crystal; symmetry; case; functional; remark; result
Al₄P₂BiSb; P-4m2; -; GGA-PBEsol; -; average volume per atom 25.0 Å^3/atom
TiNbAl₂; P4/mmm; -; PET-OMat-S (machine-learned potential); -; E_f -0.38 eV atom⁻¹
Ag2CuGaF6; C2/m; -; r2SCAN+D4; without LO-TO splitting; highest Γ-point phonon frequency 573 1/cm
InCuSe₂; R-3m; on the lattice of YCuSe2; rev-vdW-DF2; -; "N(E) within ~0.2 eV of EF 0.169 states/eV per atom; Fermi-surface average of vF 2.600 10⁵ m/s"
AgSb₂; P-3m1; on the lattice of CdSb2; MS2; -; theoretical band gap 0.00 eV
ordered Ga₀.₅Al₀.₅BP₂; Amm2; -; TASK; -; hole effective mass mh* harmonically averaged over directions 0.268 m0
ordered ZrS₁.₅Te₀.₅; P3m1; on the lattice of Sn2S3Te; r2SCAN+rVV10; -; lowest ω_opt(Γ) (< 0 if imaginary) 20.72 1/cm
RuAl2; Fddd; +1% biaxial strain in the (100) plane; r²SCAN; -; "strain energy Es 3.456 meV/atom; average in-plane normal stress (+ tensile, − compressive) 3.953 GPa"